Li$_{2}$O$_{3}$Zr(0 1 0) surface in Cmmm, No. 65, 14.2 Å thick by PBEsol → electron affinity (EA) 2.36 eV
I$_{4}$In$_{2}$Sr(1 0 0) surface in C2/m, No. 12, 12.2 Å thick by LDA → electron affinity (EA) 3.43 eV
In$_{6}$S$_{3}$Se$_{2}$Te in Cm, No. 8, 2D sheet, N = 2 layers by r²SCAN+D3(BJ) (remark: doubtful) → electron affinity (EA) 4.57 eV
ordered InTe$_{0.25}$Se$_{0.375}$S$_{0.375}$ in Cm, No. 8, 2D sheet, N = 2 layers by r²SCAN+D3(BJ) (remark: doubtful) → electron affinity (EA) 4.20 eV
BiKSe$_{2}$(11$\bar{2}$0) surface in R3m, No. 160, 4.2 Å thick by r2SCAN → electron affinity (EA) 2.30 eV
AsTe$_{2}$Tl(11$\bar{2}$0) surface in R3m, No. 160, 4.2 Å thick by HSE06 → electron affinity (EA) 3.56 eV
Cl$_{2}$SiSr$_{3}$(0 1 0) surface in Immm, No. 71, 13.2 Å thick by HSE06 → electron affinity (EA) 1.34 eV
ordered In$_{0.75}$Ga$_{0.25}$Se$_{0.5}$S$_{0.5}$ in Pm, No. 6, 2D sheet, 1-layer by LDA (remark: doubtful) → electron affinity (EA) 4.88 eV
matlockite-type ClGdO(1 0 0) surface, 9.7 Å thick by HSE06 → electron affinity (EA) 1.32 eV
CdHg$_{2}$Se$_{2}$Te(1 1 0) surface in Cmc2$_{1}$, No. 36, 19.8 Å thick by PBEsol → electron affinity (EA) 4.83 eV
FrCrSe2 in R3m, (11-20) surface, 7.7 Å film by rMGGAC (remark: doubtful) → electron affinity (EA) 1.80 eV
HfO$_{2}$(0 1 0) surface in Pmn2$_{1}$, No. 31, 10.2 Å thick by HSE06 → electron affinity (EA) 3.57 eV; vs measured: HfO2 (phase not stated): electron affinity 2.7 eV
SrCaCu2P2 in P-3m1, (11-20) surface, 4.0 Å film by HSE06 → electron affinity (EA) 2.30 eV
KZnP, (11-20) film, about 10 Å thick (on the ordered crystal's own axes), with Cs for the outermost K by PBEsol → electron affinity (EA) 2.00 eV
MgHg3S3Se in R3m, (11-20) surface, 8.3 Å film by PBEsol → electron affinity (EA) 4.60 eV
HfS$_{6}$Sn$_{2}$ in P$\bar{3}$1m, No. 162, 2D sheet, N = 2 layers by HISS → electron affinity (EA) 5.58 eV